Calculated properties

La<sub>2</sub>Ba<sub>2</sub>O<sub>5</sub> (P4/mmm) by DFT-r2SCAN -> cell volume per atom 20.4 Å^3/atom
Ni<sub>3</sub>CuV<sub>4</sub> (Fmm2), biaxially strained by -0.75% in the (001) plane by DFT-PBEsol -> cell volume per atom 11.5 Å^3/atom
Bi2RuFeO6 (P4/mmm) by DFT-PBEsol -> cell volume per atom 11.8 Å^3/atom
Hf2Zr5C3N4 (R3m) by DFT-r2SCAN -> cell volume per atom 12.3 Å^3/atom